When antipolar orthorhombic (Pbca) Hf0.5Zr0.5O2 with Al on 9.38% of the cation sites and V on 9.38% of the cation sites (stress-free, one quasi-random Hf13Zr13Al3V3O64 cell) is calculated with PBEsol (remark: not checked against measurements), the energy relative to the polar o-phase (Pca2_1) is 31.8 meV per formula unit. We ran HISS on amorphous indium tin zinc oxide (In:Sn:Zn = 3:1:2 in atomic ratio) with interstitial hydrogen (Fermi level at the conduction band minimum, against ½H2) (remark: a learned potential made the glass; the activation energy is too high, to judge by measurements on In-Ga-Zn oxides) and found that its sample-to-sample σ of the lowest-site formation energy plus long-range migration barrier, q = +1 is 0.08 eV.